With r2SCAN+rVV10, we obtain for C10H8N2Se (P-1) a stiffness coefficient c45 of -1.6 GPa, a stiffness coefficient c46 of -0.6 GPa and a stiffness coefficient c56 of 0.4 GPa.